Simulation summary

a (101̄0)-oriented In₅AlAs₆ surface (P31m, No. 157) (12.7 Å thick film) was studied in DFT-HSE06, where its VBM depth below vacuum equals 5.37 eV. Within DFT-PBEsol, the (110) surface of HfMoSi4 (P4/mmm) (4.5 Å film) is found to have a WF of 4.22 eV. Within WC, a (001)-oriented ScIrGa₂ surface (P2₁/m, No. 11) (14.4 Å thick film) is found to have a calculated Eg of 0.00 eV. Ge₂Si (C2, No. 5) was studied in DFT-HSE06, where its unit-cell parameter a equals 8.282 Å, its b equals 8.219 Å, its lattice parameter c equals 6.976 Å, its ρ equals 4.849 g/cm3, its mean nearest-neighbor separation equals 2.410 Å and its β angle of the conventional unit cell equals 90.12 degrees.